| crystal | space group | case | theory | remark | result |
|---|---|---|---|---|---|
| TlPd7 | No. 139 | - | PET-OMAD-S (machine-learned potential) | - | incompressibility 170 GPa |
| Y2MgF8 | No. 12 | -1.5% uniaxial strain along [010] | HSE06 | - | calculated bandgap 9.6 eV |
| sodium tin tribromide | No. 36 | - | r²SCAN+rVV10 | without LO-TO splitting | highest phonon wavenumber at q = 0 (without LO–TO splitting) 192 cm⁻¹ |
| Sn2HfC3 | No. 156 | - | PBEsol | - | hole effective mass m_h* harmonically averaged over directions 0.491 m0; Hill-averaged shear modulus G_H 64.56 GPa; polycrystalline Young's modulus (Hill) 168.2 GPa; elastic modulus C11 258.4 GPa; elastic modulus C12 95.84 GPa |
| CaSrS2O8 | No. 164 | - | r2SCAN | - | average electron effective mass 0.70 m0 |
| CdZnMg2Te4 | No. 6 | - | PBEsol+D3(BJ) | - | average electron effective mass 0.12 m0 |
| HgSnS2 | P4/mmm | - | r²SCAN+rVV10 | - | N(E) within ~0.4 eV of E_F 0.211 states/eV per atom; Hill-averaged shear modulus G_H 26.20 GPa; polycrystalline Young's modulus (Hill) 69.95 GPa; highest phonon frequency at q = 0 for the cell used in the calculation 228.3 cm⁻¹; Poisson's ratio (Voigt–Reuss–Hill average) 0.335 |
| GeSb2Te4 | R3m | - | LDA | - | lowest zone-centre optic mode frequency (negative when imaginary) 39.31 cm⁻¹ |
| AlGa3P2Sb2 | No. 160 | +1.2% uniaxial strain along [11-20] | PET-OMAD-S (machine-learned potential) | - | atomic volume 24 Å³/atom |
| Co4YMg | No. 216 | - | BEEF-vdW | - | atomic volume 15 Å³/atom |
| KSbTe2 | No. 15 | - | PBEsol | without LO-TO splitting | highest phonon wavenumber at q = 0 (without LO–TO splitting) 162 cm⁻¹ |
| CoNi2Ag | R-3m | - | PBEsol | - | atomic volume 12 Å³/atom |